Calculated properties

With r²SCAN-D4/SMD//B3LYP-D4, we obtain for Si-F acid hydrolysis of Si(SiH₃)₃-F with H₃O⁺ (halogen-etched Si cluster model, aqueous) (microsolvated by 6 additional H2O, c(etchant) = 1 mol/L, direct path without an adduct) (remark: this method missed its lab check; probably too high, as the hydronium must stay beside the bond) a Gibbs free energy of the reactant complex relative to the separated reactants at 25 °C of 35.5 kJ/mol, a Gibbs energy at 25 °C of the activated complex (formation of Si–O, rupture of Si–F, 2 hydrogen transfers) taking the separated reactants as zero of 58.7 kJ/mol and a G_rel of the product complex (25 °C, reference: infinitely separated reactants) of 39.6 kJ/mol.
With ωB97M-V/SMD//B3LYP-D4, we obtain for Si-Si scission by OH⁻(aq) (Si model cluster: SiF₃-SiH₂SiH₃) (3 additional explicit water molecules, 1 M etchant, associative mechanism) (remark: this method missed its lab check) a Gibbs free energy of the reactant complex relative to the separated reactants at 25 °C of 35.3 kJ/mol, a Gibbs free energy at 25 °C of adduct intermediate Int1 referenced to the infinitely separated reactants of 18.0 kJ/mol, a Gibbs free energy of the second intermediate (adduct) relative to the separated reactants at 25 °C of -72.8 kJ/mol, a relative free energy of TS3 with respect to the isolated reactants (Si-Si bond scission, at 25 °C) of -11.2 kJ/mol, an INT3 free energy at 25 °C referenced to infinitely separated reactants (after bond scission, with a new group on the reaction center) of -25.6 kJ/mol and a G_rel of the 4th TS (2 hydrogen transfers, 25 °C, zero at separated reactants) of -21.4 kJ/mol.
With ωB97M-V/SMD//B3LYP-D4, we obtain for the aqueous cleavage of the Al-O bond of Al(OH)2(H2O)-OSi(OH)3 (a cluster model of a silicate of Al) by HCl (3 further explicit waters, etchant at 1 mol/L, its parts already together, a path on which the metal first binds the new group) (remark: this method missed its lab check; includes the metal's uptake of water; the metal may hold too few waters; forms with a further bridge, which can be much lower, were left out) a Gibbs free energy of the reactant complex relative to the separated reactants at 25 °C of -48.0 kJ/mol.
Calculations on the wet-etch step in which F⁻ breaks the Si-N bond of Si(NH₂)₂-NH in ring Si(NH₂)₂NH(SiH₂NH)₃, a cluster representing silicon nitride, in water (3 additional explicit water molecules, 1 M etchant, associative mechanism) with ωB97M-V/SMD//B3LYP-D4 (remark: this method missed its lab check) yield a Gibbs free energy of the reactant complex relative to the separated reactants at 25 °C of 25.2 kJ/mol, a G_rel of the 1st TS (forming Si–F bond, 25 °C, zero at separated reactants) of 71.5 kJ/mol, a Gibbs free energy at 25 °C of adduct intermediate Int1 referenced to the infinitely separated reactants of 32.8 kJ/mol, a relative Gibbs energy of TS2 (hydrogen transfer, 25 °C, separated reactants as zero) of 88.7 kJ/mol, a Gibbs free energy of the second intermediate (adduct) relative to the separated reactants at 25 °C of 82.3 kJ/mol and a free energy of adduct intermediate IM3 with respect to the isolated reactants at 25 °C of 82.6 kJ/mol.
Calculations on the combined HF and H₃O⁺ cleavage of the Si-O bond of Si(CH₂CH₂CF₃)(CH₃)₂-OSiH₃, a cluster model of a silylated oxide or low-k film, in water (with 3 extra waters treated explicitly, 1 mol L⁻¹ preassembled etchant, direct pathway involving no adduct) with r²SCAN-D4/SMD//B3LYP-D4 (remark: this method missed its lab check) yield a Gibbs free energy of the reactant complex relative to the separated reactants at 25 °C of 30.6 kJ/mol, a Gibbs energy at 25 °C of the activated complex (formation of Si–F, rupture of Si–O, 3 hydrogen transfers) taking the separated reactants as zero of 87.7 kJ/mol and a G_rel of the product complex (25 °C, reference: infinitely separated reactants) of 16.7 kJ/mol.
Calculations on Si-N bond cleavage in SiH(OH)₂-NHSiH₃ (silicon nitride cluster model) by HO₂⁻ in water, O-O bond of HO₂⁻ retained (3 additional explicit water molecules, 1 M etchant, associative mechanism) with ωB97M-V/C-PCM//B3LYP-D4 (remark: this method missed its lab check) yield a Gibbs free energy of the reactant complex relative to the separated reactants at 25 °C of -16.2 kJ/mol, a G_rel of the 1st TS (forming Si–O bond, 25 °C, zero at separated reactants) of 13.8 kJ/mol, a Gibbs free energy at 25 °C of adduct intermediate Int1 referenced to the infinitely separated reactants of 4.8 kJ/mol, a relative Gibbs energy of TS2 (hydrogen transfer, 25 °C, separated reactants as zero) of 23.4 kJ/mol, a Gibbs free energy of the second intermediate (adduct) relative to the separated reactants at 25 °C of 9.9 kJ/mol and a ΔG(separated reactants → Si-N cleavage TS3) at 25 °C of 7.6 kJ/mol.
With r²SCAN-D4/SMD//B3LYP-D4, we obtain for Si-Si scission by OH⁻(aq) (Si model cluster: Si(SiH₃)(OH)₂-SiH₃) (2 additional explicit water molecules, 1 M etchant, associative mechanism) (remark: this method missed its lab check) a Gibbs free energy of the reactant complex relative to the separated reactants at 25 °C of -30.8 kJ/mol, a G_rel of the 1st TS (forming Si–O bond, 25 °C, zero at separated reactants) of 18.6 kJ/mol, a Gibbs free energy at 25 °C of adduct intermediate Int1 referenced to the infinitely separated reactants of 3.5 kJ/mol, a G(TS2) − G(separated reactants) for the Si–Si bond-breaking step at 25 °C of 7.0 kJ/mol, a Gibbs energy of the 2nd intermediate with respect to the infinitely separated reactants at 25 °C (bond ruptured, new group attached to the centre) of -28.8 kJ/mol and a free energy of the third activated complex (H transfer) relative to the sum of the individual reactant free energies at 25 °C of -36.8 kJ/mol.
With ωB97M-V/C-PCM//B3LYP-D4, we obtain for the aqueous cleavage of the Ti-N bond of TiF3-NH2 (a cluster model of the oxidised surface of a nitride of Ti) by HCl (3 further explicit waters, etchant at 1 mol/L, its parts already together, a path on which the metal first binds the new group) (remark: this method missed its lab check; includes the metal's uptake of water; the metal may hold too few waters) a Gibbs free energy of the reactant complex relative to the separated reactants at 25 °C of -121.4 kJ/mol, a first transition-state free energy with respect to infinitely separated reactants (titanium–chlorine bond formation and hydrogen transfer, 25 °C) of -63.4 kJ/mol, a ΔG of the intermediate vs. separated reactants (bond intact, new ligand other than H2O on the metal, 25 °C) of -121.0 kJ/mol, a ΔG(isolated reactants → transition state 2) for cleavage of the Ti–N bond at 25 °C of -55.4 kJ/mol and a G_rel of the product complex (25 °C, reference: infinitely separated reactants) of -144.9 kJ/mol.
Calculations on Si-Br bond breaking on halogen-etched silicon with H2O as the attacking species (Si(SiH₃)₃-Br cluster, aq.) (associative pathway in pure water, 2 extra explicit H2O) with ωB97M-V/C-PCM//B3LYP-D4 (remark: this method missed its lab check) yield a Gibbs free energy of the reactant complex relative to the separated reactants at 25 °C of 22.8 kJ/mol, a free energy ΔG of the reaction intermediate referenced to infinitely separated reactants (adduct, 25 °C) of 4.1 kJ/mol, a Gibbs free energy of TS2 (Si–Br bond cleavage with H transfer) relative to the separated reactants at 25 °C of 17.6 kJ/mol and a G_rel of the product complex (25 °C, reference: infinitely separated reactants) of 14.5 kJ/mol.
Calculations on the aqueous oxidation of the Si-H bond of Si(SiH3)F2-H (a cluster model of silicon) by peracetic acid with HF (3 further explicit waters, etchant at 1 mol/L, its parts already together, multistep oxidation) with r²SCAN-D4/SMD//B3LYP-D4 (remark: this method missed its lab check) yield a Gibbs free energy of the reactant complex relative to the separated reactants at 25 °C of 21.6 kJ/mol, a free energy ΔG of the reaction intermediate referenced to infinitely separated reactants (adduct, 25 °C) of 24.6 kJ/mol, a G_rel of TS2 (H–O formation + Si–H scission + O–O scission + H transfer, 25 °C, zero at isolated reactants) of 26.9 kJ/mol and a G_rel of the product complex (25 °C, reference: infinitely separated reactants) of -439.8 kJ/mol.
Calculations on the aqueous oxidation of the Si-C bond in SiF₃-CH₂SiH₃, a cluster model of SiC or SiCO, by the HO₂⁻ anion (with 3 extra water molecules treated explicitly, 1 mol L⁻¹ etchant, oxidation via a multistep mechanism) with ωB97M-V/SMD//B3LYP-D4 (remark: this method missed its lab check) yield a Gibbs free energy of the reactant complex relative to the separated reactants at 25 °C of 24.2 kJ/mol, a Gibbs free energy at 25 °C of adduct intermediate Int1 referenced to the infinitely separated reactants of -34.9 kJ/mol, a ΔG of TS2 vs. separated reactants (Si–O formation, 25 °C) of -11.4 kJ/mol, a Gibbs free energy of the second intermediate (adduct) relative to the separated reactants at 25 °C of -11.5 kJ/mol and a G_rel of the product complex (25 °C, reference: infinitely separated reactants) of -365.7 kJ/mol.
Calculations on the Si(NH₂)(OH)₂-NH₂ + NH₄⁺/HF₂⁻ reaction in water (Si–N cleavage, silicon nitride cluster model) (associative route in 1 M pre-associated etchant with 3 extra explicit solvent waters) with ωB97M-V/C-PCM//B3LYP-D4 (remark: this method missed its lab check) yield a Gibbs free energy of the reactant complex relative to the separated reactants at 25 °C of 5.4 kJ/mol, a G_rel of the 1st TS (forming Si–F bond, 25 °C, zero at separated reactants) of 29.9 kJ/mol, a free energy ΔG of the reaction intermediate referenced to infinitely separated reactants (adduct, 25 °C) of -27.3 kJ/mol, a ΔG(isolated reactants → transition state 2) for cleavage of the Si–N bond at 25 °C of -18.7 kJ/mol and a G_rel of the product complex (25 °C, reference: infinitely separated reactants) of -29.7 kJ/mol.
With ωB97M-V/SMD//B3LYP-D4, we obtain for the oxidation of the Cd–Se bond in the CdSe cluster model Cd(OH)(H₂O)₂-SeH by Br₂ in aqueous solution (with 3 extra water molecules treated explicitly, 1 mol L⁻¹ etchant, oxidation via a multistep mechanism) (remark: this method missed its lab check; includes the metal's uptake of water; the metal may hold too few waters) a Gibbs free energy of the reactant complex relative to the separated reactants at 25 °C of 8.3 kJ/mol, a ΔG of INT2 relative to the separated reactants (bond intact, oxidant cleaved, no new non-water ligand on the metal, 25 °C) of -86.6 kJ/mol, a Gibbs energy of the third intermediate relative to the separated reactants (with the bond whole and no new group other than water on the metal after the oxidant has split, 25 °C) of -97.9 kJ/mol, a free energy of the fourth transition state (forming the Cd–Br bond) with respect to the isolated reactants at 25 °C of -92.4 kJ/mol, a Gibbs energy of the fourth intermediate relative to the separated reactants (with the bond whole and a new group other than water on the metal after the oxidant has split, 25 °C) of -108.2 kJ/mol and a G_rel of the product complex (25 °C, reference: infinitely separated reactants) of -168.4 kJ/mol.
With ωB97M-V/SMD//B3LYP-D4, we obtain for aqueous Si-N bond scission in Si(NH₂)₂(OH)-NH₂ (a cluster representing silicon nitride) by H₃PO₄ in the presence of H₃O⁺ (associative route in 1 M pre-associated etchant with 3 extra explicit solvent waters) (remark: this method missed its lab check) a Gibbs free energy of the reactant complex relative to the separated reactants at 25 °C of -36.3 kJ/mol, a Gibbs free energy at 25 °C of adduct intermediate Int1 referenced to the infinitely separated reactants of -105.0 kJ/mol, a relative Gibbs energy of TS2 (hydrogen transfer, 25 °C, separated reactants as zero) of -87.7 kJ/mol, a Gibbs free energy of the second intermediate (adduct) relative to the separated reactants at 25 °C of -100.5 kJ/mol, a Gibbs energy of the third activated complex (Si-O bond forming) minus the summed Gibbs energies of the individual reactants at 25 °C of -72.4 kJ/mol and a free energy of adduct intermediate IM3 with respect to the isolated reactants at 25 °C of -120.5 kJ/mol.
Calculations on the aqueous cleavage of the W-N bond of WO2(OH)-NHWO2OH (a cluster model of the oxidised surface of a nitride of W) by H2O2 (keeping its O-O bond) (3 further explicit waters, etchant at 1 mol/L, a path on which the metal first binds the new group) with LC-ωPBE-D3(BJ)/SMD//B3LYP-D4 (remark: this method missed its lab check; includes the metal's uptake of water; the metal may hold too few waters; forms with a further bridge, which can be much lower, were left out) yield a Gibbs free energy of the reactant complex relative to the separated reactants at 25 °C of -44.1 kJ/mol, a G_rel of the 1st TS (forming W–O bond, 25 °C, zero at separated reactants) of -40.3 kJ/mol, a ΔG of the intermediate vs. separated reactants (bond intact, new ligand other than H2O on the metal, 25 °C) of -48.0 kJ/mol, a ΔG(isolated reactants → transition state 2) for cleavage of the W–N bond at 25 °C of -16.6 kJ/mol and a G_rel of the product complex (25 °C, reference: infinitely separated reactants) of -125.4 kJ/mol.
Calculations on the aqueous cleavage of the Sc-O bond of ScF2(H2O)-OSc(OH)2(H2O) (a cluster model of Sc2O3) by H3PO4 (3 further explicit waters, etchant at 1 mol/L, a path on which the metal first binds the new group) with ωB97M-V/SMD//B3LYP-D4 (remark: this method missed its lab check; includes the metal's uptake of water; the metal may hold too few waters; forms with a further bridge, which can be much lower, were left out) yield a Gibbs free energy of the reactant complex relative to the separated reactants at 25 °C of -122.0 kJ/mol, a G_rel of the 1st TS (forming Sc–O bond, 25 °C, zero at separated reactants) of -110.8 kJ/mol, a Gibbs free energy of the first intermediate (bond intact, new non-water ligand on the metal) relative to the separated reactants at 25 °C of -161.6 kJ/mol, a Gibbs free energy of the second intermediate (bond intact, new non-water ligand on the metal) relative to the separated reactants at 25 °C of -129.1 kJ/mol, a ΔG(separated reactants → Sc-O cleavage TS3) at 25 °C of -115.3 kJ/mol and a G_rel of the product complex (25 °C, reference: infinitely separated reactants) of -123.0 kJ/mol.
With LC-ωPBE-D3(BJ)/SMD//B3LYP-D4, we obtain for the aqueous cleavage of the Si-Si bond of SiF3-SiH2CH3 (a cluster model of carbon-doped silicon) by HF (3 additional explicit water molecules, 1 M etchant, associative mechanism) (remark: this method missed its lab check) a Gibbs free energy of the reactant complex relative to the separated reactants at 25 °C of 29.0 kJ/mol, a first transition-state free energy with respect to infinitely separated reactants (silicon–fluorine bond formation and hydrogen transfer, 25 °C) of 27.8 kJ/mol, a free energy ΔG of the reaction intermediate referenced to infinitely separated reactants (adduct, 25 °C) of 18.0 kJ/mol, a second transition-state free energy at 25 °C for silicon–silicon bond cleavage with 2 hydrogen transfers, referenced to infinitely separated reactants of 129.4 kJ/mol and a G_rel of the product complex (25 °C, reference: infinitely separated reactants) of -96.7 kJ/mol.
With LC-ωPBE-D3(BJ)/SMD//B3LYP-D4, we obtain for the tin silicate model compound SiF₃-OSn(OH)₃ undergoing Si–O cleavage by HF₂⁻ in aqueous medium (3 additional explicit water molecules, 1 M etchant, associative mechanism) (remark: this method missed its lab check; includes the metal's uptake of water; the metal may hold too few waters; forms with a further bridge, which can be much lower, were left out) a Gibbs free energy of the reactant complex relative to the separated reactants at 25 °C of -46.9 kJ/mol, a free energy of TS1 with respect to the isolated reactants at 25 °C (Si–F formation with 2 H transfers) of -29.6 kJ/mol, a Gibbs free energy at 25 °C of adduct intermediate Int1 referenced to the infinitely separated reactants of -53.6 kJ/mol, a G_rel of the 2nd TS (2 H transfers, T = 25 °C, zero at isolated reactants) of -33.5 kJ/mol, a Gibbs free energy of the second intermediate (adduct) relative to the separated reactants at 25 °C of -49.5 kJ/mol and a Gibbs free energy of TS3 (Si–O bond formation with H transfer) relative to the separated reactants at 25 °C of -28.3 kJ/mol.
With LC-ωPBE-D3(BJ)/SMD//B3LYP-D4, we obtain for neutral Si–N hydrolysis of Si(OH)₃-NHSiH₃ (Si3N4 cluster model) in water (associative pathway in pure water, 6 extra explicit H2O) (remark: this method missed its lab check) a Gibbs free energy of the reactant complex relative to the separated reactants at 25 °C of 11.6 kJ/mol, a G_rel of the 1st TS (forming Si–O bond, 25 °C, zero at separated reactants) of 67.4 kJ/mol, a free energy ΔG of the reaction intermediate referenced to infinitely separated reactants (adduct, 25 °C) of 64.2 kJ/mol, a ΔG(isolated reactants → transition state 2) for cleavage of the Si–N bond at 25 °C of 70.9 kJ/mol and a G_rel of the product complex (25 °C, reference: infinitely separated reactants) of -15.3 kJ/mol.
Calculations on Si–Si bond oxidation in SiF₃-SiH₃ (Si cluster model) by aqueous ClO⁻ (with 3 extra water molecules treated explicitly, 1 mol L⁻¹ etchant, oxidation via a multistep mechanism) with ωB97M-V/C-PCM//B3LYP-D4 (remark: this method missed its lab check) yield a Gibbs free energy of the reactant complex relative to the separated reactants at 25 °C of 29.2 kJ/mol, a free energy ΔG of the reaction intermediate referenced to infinitely separated reactants (adduct, 25 °C) of -30.1 kJ/mol, a Gibbs energy of the second transition state relative to the separated reactants (2 Si-O bonds form, Si-Si breaks, O-Cl breaks and 2 H transfers, 25 °C) of 31.2 kJ/mol and a G_rel of the product complex (25 °C, reference: infinitely separated reactants) of -520.9 kJ/mol.
Calculations on Si–Si bond oxidation in SiHF₂-SiH₃ (Si cluster model) by aqueous ClO⁻ (with 3 extra water molecules treated explicitly, 1 mol L⁻¹ etchant, oxidation via a multistep mechanism) with DLPNO-CCSD(T)/CBS//B3LYP-D4 plus ωB97M-V/SMD solvation (remark: this method missed its lab check) yield a Gibbs free energy of the reactant complex relative to the separated reactants at 25 °C of 32.6 kJ/mol, a Gibbs free energy at 25 °C of adduct intermediate Int1 referenced to the infinitely separated reactants of 27.0 kJ/mol, a Gibbs free energy of the second intermediate (adduct) relative to the separated reactants at 25 °C of -13.0 kJ/mol, a Gibbs energy of the third transition state relative to the separated reactants (Si-O forms, Si-Si breaks and O-Cl breaks, 25 °C) of 7.1 kJ/mol and a G_rel of the product complex (25 °C, reference: infinitely separated reactants) of -503.8 kJ/mol.
With r²SCAN-D4/SMD//B3LYP-D4, we obtain for H₃O⁺-assisted hydrolysis of SiF₃–OSiH₃ (a cluster mimicking SiO₂) at the Si–O bond in water (no extra explicit H2O, [etchant] = 1 M, associative mechanism) (remark: this method missed its lab check; a structure keeps a stray imaginary mode; with so few waters the separated reactants lie too high, so the etchant seems too reactive) a Gibbs free energy of the reactant complex relative to the separated reactants at 25 °C of 29.5 kJ/mol.
With PBE0-D3(BJ)/SMD//B3LYP-D4, we obtain for the aqueous cleavage of the Mo-O bond of MoO2(OH)-OMoO2OH (a cluster model of MoO3) by HO2⁻ (keeping its O-O bond) (3 further explicit waters, etchant at 1 mol/L, a path on which the metal first binds the new group) (remark: this method missed its lab check; includes the metal's uptake of water; the metal may hold too few waters; forms with a further bridge, which can be much lower, were left out) a Gibbs free energy of the reactant complex relative to the separated reactants at 25 °C of -101.4 kJ/mol, a Gibbs free energy of the first intermediate (bond intact, new non-water ligand on the metal) relative to the separated reactants at 25 °C of -76.0 kJ/mol, a relative Gibbs energy of TS2 (hydrogen transfer, 25 °C, separated reactants as zero) of -73.5 kJ/mol, a Gibbs free energy of the second intermediate (bond intact, new non-water ligand on the metal) relative to the separated reactants at 25 °C of -117.6 kJ/mol and a ΔG(separated reactants → Mo-O cleavage TS3) at 25 °C of -46.9 kJ/mol.
With PBE0-D3(BJ)/SMD//B3LYP-D4, we obtain for In–N bond cleavage in In(OH)F(H₂O)-NHIn(OH)₂(H₂O) (a cluster model of InN) by H₃PO₄ in aqueous solution (3 extra explicit H2O, [etchant] = 1 M, incoming ligand coordinates to the metal first) (remark: this method missed its lab check; includes the metal's uptake of water; the metal may hold too few waters; forms with a further bridge, which can be much lower, were left out) a Gibbs free energy of the reactant complex relative to the separated reactants at 25 °C of -73.2 kJ/mol, a G_rel of the 1st TS (forming In–O bond, 25 °C, zero at separated reactants) of -47.2 kJ/mol, a ΔG of the intermediate vs. separated reactants (bond intact, new ligand other than H2O on the metal, 25 °C) of -85.3 kJ/mol, a Gibbs free energy of TS2 (In–N bond cleavage with H transfer) relative to the separated reactants at 25 °C of -12.4 kJ/mol and a G_rel of the product complex (25 °C, reference: infinitely separated reactants) of -103.8 kJ/mol.